First-principles data

[optB88-vdW] MoS2 (space group P63/mmc), 2H polytype, in shear on (0001) along [2-1-10], other stresses relaxed: shear component of the Cauchy stress at an imposed shear strain of 1.4% = 0.18 GPa, shear component of the Cauchy stress at an imposed shear strain of 3.5% = 0.42 GPa, shear component of the Cauchy stress at an imposed shear strain of 5.2% = 0.52 GPa, shear component of the Cauchy stress at an imposed shear strain of 6.1% = 0.54 GPa, shear component of the Cauchy stress at an imposed shear strain of 7% = 0.55 GPa, shear component of the Cauchy stress at an imposed shear strain of 7.9% = 0.54 GPa
[DFT (PBEsol)] GaAs (space group F-43m), ordered alloy with Si on 1 of 8 Ga sites, neutral Ga7SiAs8 cell of symmetry F-43m, in shear on (111) along [11-2], other stresses relaxed: shear component of the Cauchy stress at an imposed shear strain of 1.4% = 0.26 GPa, shear component of the Cauchy stress at an imposed shear strain of 3.5% = 0.58 GPa, shear component of the Cauchy stress at an imposed shear strain of 7% = 1.06 GPa, shear component of the Cauchy stress at an imposed shear strain of 10.5% = 1.62 GPa, shear component of the Cauchy stress at an imposed shear strain of 14% = 2.16 GPa, shear component of the Cauchy stress at an imposed shear strain of 17.5% = 2.71 GPa
[DFT (PBEsol)] SiC (space group #186), 6H, relaxed (pure) shear in the (0001)[11̄00] system: shear component of the Cauchy stress at an imposed shear strain of 1.4% = 2.23 GPa, shear component of the Cauchy stress at an imposed shear strain of 3.5% = 5.55 GPa, shear component of the Cauchy stress at an imposed shear strain of 7% = 10.9 GPa, shear component of the Cauchy stress at an imposed shear strain of 10.5% = 15.8 GPa, shear component of the Cauchy stress at an imposed shear strain of 14% = 20.1 GPa, shear component of the Cauchy stress at an imposed shear strain of 17.5% = 23.7 GPa
[rev-vdW-DF2] P (space group #64), orthorhombic black phosphorus, a < c < b setting, relaxed (010)[101] shear: shear component of the Cauchy stress at an imposed shear strain of 1.4% = 0.10 GPa, shear component of the Cauchy stress at an imposed shear strain of 3.5% = 0.25 GPa, shear component of the Cauchy stress at an imposed shear strain of 7% = 0.50 GPa, shear component of the Cauchy stress at an imposed shear strain of 10.5% = 0.70 GPa, shear component of the Cauchy stress at an imposed shear strain of 12.2% = 0.75 GPa, shear component of the Cauchy stress at an imposed shear strain of 13.2% = 0.76 GPa